When Te_In[0] in AuInTe₂ [Pbcn] (32-atom supercell, referenced to the pure elements) is calculated with rev-vdW-DF2 (remark: doubtful: it includes the strain energy of another functional's geometry), the defect formation enthalpy ΔH_f is 1.69 eV. We ran r2SCAN+D3(BJ) on a (100)-oriented Ca₂MgAsSb surface [Cmc2₁] (6.6-Å-thick slab) and found that its electron affinity χ is 3.30 eV. We ran HSE06 on a (110)-oriented Hf₂Zn₂Ga surface [Cmmm] (8.0-Å-thick slab) and found that its computed energy gap is 0.00 eV. We ran HSE06 on Zn_Ge in spinel Ni₂GeO₄ (1-in-4 replacement) and found that its computed largest gap near E_F is 2.438 eV, its computed ε(lowest unoccupied) − ε(highest occupied) is 0.000 eV, its total spin moment per cell is 14 Bohr magnetons and its max. atomic spin moment m_s is 1.711 Bohr magnetons.